Within r2SCAN molecular dynamics, the recoil ejection of Mg from the surface of initially bare MgO(100), then modified (O replaced by 2 Cl: 0.7 per nm²) (kick along the outward normal to the Mg atom, which has 4 Mg-O and 1 Mg-Cl bonds to the surface and lies 2.45 Å below the highest atom, 1.41 nm² cell at 0 K, one trajectory after a recoil of 12.66 eV) is found to have a force on Mg at 5.43 fs (positive back toward the surface) of 2.54 eV/Å, a force on Mg at 11.16 fs (positive back toward the surface) of 3.92 eV/Å, a force on Mg at 16.38 fs (positive back toward the surface) of 4.45 eV/Å, a force on Mg at 23.49 fs (positive back toward the surface) of 4.45 eV/Å, a force on Mg at 32.1 fs (positive back toward the surface) of 2.80 eV/Å and a force on Mg at 40.68 fs (positive back toward the surface) of 1.76 eV/Å.